First-principles data

When Al replacing Zn at a screw-type threading dislocation with a c-type Burgers vector in zinc oxide (P63mc, No. 186) ([0001] Burgers vector, [0001] line, energetically preferred core among those found, defect–defect distance along the line 10.4 Å) is calculated with r2SCAN, the nearest-neighbor distance of Al at the dislocation core, charge state +1 is 1.75 Å, the Löwdin charge on Al at the dislocation core in charge state +1 is 1.01 e, the distance of the lowest-energy site from the dislocation core centre, charge state +1 is 2.8 Å and the excess Voronoi cell volume in the defect-free core at its preferred segregation site (charge state +1) is -9.1 %.
We ran r2SCAN on substitutional Al on the Ge site at the Lomer dislocation core in germanium (Fd-3m, No. 227) (Burgers vector 1/2⟨110⟩, line along ⟨110⟩, glide plane (001), core structure: 5/7 ring, one defect per 16.1 Å of line) (remark: the crystal between the cell's cores is strongly sheared) and found that its nearest-neighbor distance of Al at the dislocation core, charge state -1 is 2.52 Å, its Löwdin charge on Al at the dislocation core in charge state -1 is 0.16 e, its distance of the lowest-energy site from the dislocation core centre, charge state -1 is 2.9 Å and its excess Voronoi cell volume in the defect-free core at its preferred segregation site (charge state -1) is 22.3 %.
When interstitial Al at the Si core of the 90° Shockley partial in SiC (F-43m) (Burgers vector 1/6⟨112⟩, line along ⟨110⟩, glide plane (111), core structure: glide set, with the double-period reconstruction, one defect per 12.3 Å of line) is calculated with r2SCAN, the nearest-neighbor distance of Al at the dislocation core, charge state +3 is 1.99 Å, the Löwdin charge on Al at the dislocation core in charge state +3 is 0.88 e, the distance of the lowest-energy site from the dislocation core centre, charge state +3 is 1.0 Å and the excess Voronoi cell volume in the defect-free core at its preferred segregation site (charge state +3) is 5.1 %.
When an Al atom inserted into amorphous Hf2Si2O5N2 (charge state q = +1, lowest-energy site per supercell, averaged over supercells) is calculated with r2SCAN (remark: this method missed its lab check; a learned potential made the glass; charge or spin leaves the guest in some cells), the dNN of Al is 1.73 Å.